crystal  space group  case  functional  d<sub>min</sub>(Hf–X) in bulk, X = any neighboring atom, charge state 0 [angstrom]  net charge on the hafnium atom from Löwdin population analysis, for the bulk defect with total charge 0 [e]  relaxation volume in the bulk, charge state 0 [Å^3]
elemental silicon  Fd-3m, No. 227  Hf_Si at a 60-degree perfect dislocation, Burgers vector 1/2⟨110⟩, line along ⟨110⟩, glide plane (111), core structure: glide set, with a 5/7 ring and its core atoms paired along the line, one defect per 15.4 Å of line  r2SCAN  2.58  0.87  14.7